DFT results

When MoCrP in Pnma is calculated with r2SCAN, the average net Bader charge per Mo atom is 0.64 e, the average net Bader charge per Cr atom is 0.69 e and the average net Bader charge per P atom is -1.33 e.
We ran r2SCAN+U on Y2NiCoO6 in P21/c and found that its average net Bader charge per Y atom is 2.25 e, its average net Bader charge per Ni atom is 1.34 e, its average net Bader charge per Co atom is 1.64 e and its average net Bader charge per O atom is -1.25 e.